Computed values

the hexagonal PdTe (10-10)/hexagonal InGaO3 (11-20) interface was studied in r2SCAN+rVV10 with HSE06 band edges (remark: this method failed a lab check: a barrier's change between two metals on one substrate), where its electron barrier equals 1.31 eV and its hole barrier equals 1.99 eV.